Calculated properties

the gas-phase reaction AsH2(NMe2) → AsH + HNMe2 was studied in PBE0-D3(BJ) (remark: not checked against measurements), where its reaction enthalpy at 298 K equals 126.3 kJ/mol and its reaction entropy ΔS_r (298 K, 1 bar) equals 147 J/(mol K).